First-principles data

Task: estimate the r2SCAN result for ordered Ga$_{0.75}$Al$_{0.25}$N in Pm.
Answer: mass per unit volume 5.45 g cm⁻³, formation energy with respect to competing phases 4 meV per atom and cohesive energy 4.80 eV atom⁻¹

Q: What does vdW-DF-cx give for LiH$_4$BO$_4$ in C2?
A: The mass per unit volume is 1.81 g cm⁻³.
In experiments on LiH4BO4 (Pbca), the density is 1.8 g/cm³ (298 K).

Task: estimate the r2SCAN result for Ti$_4$NH$_3$ in Cmmm.
Answer: mass per unit volume 4.69 g cm⁻³, formation energy with respect to competing phases 64 meV per atom, cohesive energy 4.61 eV atom⁻¹ and density of states at the Fermi level 0.70 per eV per atom

Task: estimate the r2SCAN result for Li$_3$Ti$_4$O$_9$ in Cm.
Answer: mass per unit volume 3.68 g cm⁻³, formation energy with respect to competing phases 20 meV per atom, cohesive energy 6.09 eV atom⁻¹ and density of states at the Fermi level 0.22 per eV per atom

Q: What does r2SCAN+U give for Co$_3$TaO$_6$ in P1?
A: The mass per unit volume is 7.13 g cm⁻³.

Task: estimate the r2SCAN+rVV10 result for RuSe$_2$O$_6$ in Imm2.
Answer: mass per unit volume 5.06 g cm⁻³ and cohesive energy 4.11 eV atom⁻¹

Task: estimate the r2SCAN result for LaNiSi$_2$ in Cmcm.
Answer: mass per unit volume 5.85 g cm⁻³, formation energy with respect to competing phases -25 meV per atom, cohesive energy 5.31 eV atom⁻¹ and density of states at the Fermi level 0.41 per eV per atom

Task: estimate the PBE result for HoV$_2$B$_6$ in P6/mmm.
Answer: mass per unit volume 6.81 g cm⁻³, formation energy with respect to competing phases 25 meV per atom and density of states at the Fermi level 0.29 per eV per atom

Task: estimate the r2SCAN result for Ni$_3$S$_2$ in Pc.
Answer: mass per unit volume 6.06 g cm⁻³, formation energy with respect to competing phases 30 meV per atom, cohesive energy 4.38 eV atom⁻¹ and density of states at the Fermi level 0.48 per eV per atom
In experiments on Ni3S2 (R32), the cohesive energy is 4.3 eV per atom. In experiments on Ni3S2 (heazlewoodite, R32), the density is 5.82 g/cm³.

Task: estimate the r2SCAN+U result for MnSeO$_3$ in P2$_1$/c.
Answer: mass per unit volume 4.03 g cm⁻³ and formation energy with respect to competing phases 6 meV per atom

Task: estimate the PBE result for LiBOF2 in Pna21.
Answer: mass per unit volume 2.14 g cm⁻³ and cohesive energy 5.40 eV atom⁻¹

Q: What does r2SCAN give for MgSc$_2$Cl$_6$ in Fdd2?
A: The mass per unit volume is 2.58 g cm⁻³, the formation energy with respect to competing phases is 68 meV per atom and the cohesive energy is 4.08 eV atom⁻¹.

Q: What does r2SCAN give for K$_5$Th$_2$F$_{13}$ in Cmc2$_1$?
A: The mass per unit volume is 4.57 g cm⁻³, the formation energy with respect to competing phases is 13 meV per atom and the cohesive energy is 5.16 eV atom⁻¹.

Q: What does r2SCAN give for YCo$_4$Cu in P$\bar{6}$m2?
A: The mass per unit volume is 7.81 g cm⁻³, the formation energy with respect to competing phases is 73 meV per atom, the cohesive energy is 4.53 eV atom⁻¹ and the density of states at the Fermi level is 0.81 per eV per atom.

Q: What does PBE give for MoRhP in P$\bar{6}$2m?
A: The mass per unit volume is 9.22 g cm⁻³, the formation energy with respect to competing phases is 22 meV per atom, the cohesive energy is 5.77 eV atom⁻¹ and the density of states at the Fermi level is 0.43 per eV per atom.

Q: What does r2SCAN+rVV10 give for RbAg3S2 in C2/m?
A: The mass per unit volume is 5.81 g cm⁻³, the formation energy with respect to competing phases is 1 meV per atom and the cohesive energy is 3.24 eV atom⁻¹.

Q: What does r2SCAN+rVV10 give for SrCaSnS$_4$ in Ama2?
A: The mass per unit volume is 3.44 g cm⁻³, the formation energy with respect to competing phases is 57 meV per atom and the cohesive energy is 4.46 eV atom⁻¹.

Task: estimate the r2SCAN result for BaCu$_3$H$_5$ in I4/mcm.
Answer: mass per unit volume 4.91 g cm⁻³, formation energy with respect to competing phases 152 meV per atom and cohesive energy 2.90 eV atom⁻¹

Task: estimate the r2SCAN result for LuZr2SbO4 in P4/mmm.
Answer: mass per unit volume 7.65 g cm⁻³, cohesive energy 6.78 eV atom⁻¹ and density of states at the Fermi level 0.219 per eV per atom

Task: estimate the r2SCAN result for Zr3Ti2CSb3 in P63/mcm.
Answer: mass per unit volume 7.44 g cm⁻³, formation energy with respect to competing phases -16 meV per atom, cohesive energy 5.48 eV atom⁻¹ and density of states at the Fermi level 0.69 per eV per atom

Task: estimate the r2SCAN+rVV10 result for TlBiSe$_2$ in R$\bar{3}$m.
Answer: mass per unit volume 8.05 g cm⁻³, formation energy with respect to competing phases -61 meV per atom and cohesive energy 3.08 eV atom⁻¹

Q: What does r2SCAN+rVV10 give for CsCrBr$_3$ in Cmcm?
A: The mass per unit volume is 4.53 g cm⁻³, the formation energy with respect to competing phases is 12 meV per atom and the cohesive energy is 3.25 eV atom⁻¹.

Q: What does r2SCAN+U give for K2WTcO6 in Fm-3m?
A: The mass per unit volume is 6.26 g cm⁻³.

Task: estimate the r2SCAN result for KMn$_2$AsS in I4mm.
Answer: mass per unit volume 3.71 g cm⁻³, formation energy with respect to competing phases -20 meV per atom and cohesive energy 3.56 eV atom⁻¹